When C-site O in 4H-SiC (4H phase, C h site, +1 charge state with 1 unpaired electron, 1×10²⁰ defects per cm³, without scattering by free carriers, at 300 K in the relaxation time approximation) is calculated with PBEsol (partly with r2SCAN force constants) + T-matrix and Boltzmann transport (remark: the same calculation in r2SCAN missed its lab check on dopants that give free carriers; the defect's scattering is probably a little low; leaves out scattering by the defect's spin or reorientation; from a small supercell, whose images affect the defect strongly), the 50% accumulation frequency of the lattice thermal conductivity is 2.6 THz and the MFP below which phonons contribute 50% of the lattice thermal conductivity is 1300 nm.